First-principles data

* B2 MgLi (Pm-3m): r²SCAN enthalpy of formation -0.1 eV per atom
* Na2SrSe2 (P-3m1): PET-OMat-S (machine-learned potential) enthalpy of formation -1.5 eV per atom
* Cd3MgSe2S2 (R3m), 2 + 2 superlattice: PET-MAD-S 1.6 (machine-learned potential) enthalpy of formation -1.0 eV per atom
* InCrFBrCl (Pmm2, no. 25), superlattice period 2 + 2: GGA-PBEsol enthalpy of formation -1.2 eV per atom
* RbKH2S2O6 (P1), 1 + 1 superlattice: GGA-PBEsol enthalpy of formation -1.5 eV per atom
* epsilon-Cu3Sn (Pmmn): BEEF-vdW (remark: doubtful: it includes the strain energy of another functional's geometry) enthalpy of formation 0.0 eV per atom [measured: formation enthalpy = -32.8 kJ/mol (orthorhombic Cu3Ti type)]
* CsRbH2Te2 (P21/m, no. 11), superlattice period 2 + 2: GGA-PBEsol enthalpy of formation -0.5 eV per atom
* LaPtAuZn2 (P4/nmm): r²SCAN enthalpy of formation -0.8 eV per atom
* CdZn2Sb2 (cadmium zinc antimonide) (P-3m1, no. 164): r²SCAN-L (remark: doubtful: it includes the strain energy of another functional's geometry) enthalpy of formation 0.0 eV per atom
* Cs3Ag2I (cesium silver iodide) (P4/mmm, no. 123): LAK (remark: doubtful: it includes the strain energy of another functional's geometry) enthalpy of formation -0.7 eV per atom
* PdPtNi6 (P-6m2), 1 + 1 superlattice: GGA-PBEsol enthalpy of formation 0.0 eV per atom
* Pd3Se (Cmcm): LDA (remark: doubtful: it includes the strain energy of another functional's geometry) enthalpy of formation -0.1 eV per atom